Simulation summary

* orthorhombic lanthanum niobium oxide La3NbO7 in C2221: LAK (remark: doubtful: it includes the strain energy of another functional's geometry) ΔEf -3.64 eV per atom
* monoclinic niobium molybdenum cobalt silicide Nb3MoCo4Si4 in Pm: DFT-PBEsol ΔEf -0.75 eV per atom
* hexagonal zirconium molybdenum phosphide ZrMo6P4 in P-6m2: DFT-r2SCAN ΔEf -0.61 eV per atom
* rhombohedral Y-Zn-Ga compound Y4Zn3Ga in R-3m: r2SCAN-L (remark: doubtful: it includes the strain energy of another functional's geometry) ΔEf -0.45 eV per atom
* monoclinic scandium hafnium telluride ScHf3Te8 in C2/m, isolated sheet, 1-layer-thick film: rVV10 ΔEf -0.69 eV per atom
* orthorhombic Sr-Mg-Ag compound Sr2Mg5Ag5 in Pmmm: WC ΔEf -0.26 eV per atom
* orthorhombic Ba-Au compound Ba3Au4 in Immm: MACE-MPA-0 (machine-learned potential) ΔEf -0.73 eV per atom
* HfZr3Ta2W2Si4 in Pm: BLYP (remark: doubtful: it includes the strain energy of another functional's geometry) ΔEf -0.54 eV per atom
* hexagonal U-Ru-Rh-Sn compound U3Ru2RhSn3 in P-6: DFT-r2SCAN (remark: doubtful) ΔEf -0.47 eV per atom
* WMo3Se4Te4 in Cm, sheet, 1 layer: r2SCAN+D3(BJ) ΔEf -0.36 eV per atom
* rhombohedral Co-Ni-Au-Ga compound CoNi2Au6Ga6 in R3: BEEF-vdW (remark: doubtful: it includes the strain energy of another functional's geometry) ΔEf -0.07 eV per atom
* orthorhombic Ba-Sr-Pd compound BaSr3Pd in Cmc21: vdW-DF3-opt2 (remark: doubtful: it includes the strain energy of another functional's geometry) ΔEf -0.30 eV per atom
* tetragonal tantalum niobium carbide Ta4NbC4 in I4/m: DFT (LDA) (remark: doubtful: it includes the strain energy of another functional's geometry) ΔEf -0.73 eV per atom
* orthorhombic calcium zirconium oxide CaZrO3 in Cmcm: DFT-r2SCAN ΔEf -3.54 eV per atom [observed: CaZrO3 (perovskite, Pnma): formation enthalpy -1766.9 kJ/mol (298.15 K)]
* triclinic ordered PtSe0.75S0.25 in P-1: DFT-PBEsol ΔEf -0.32 eV per atom
* orthorhombic Zn2InPN4 in Pmn21: PET-MAD-S 1.6 (machine-learned potential) ΔEf -0.49 eV per atom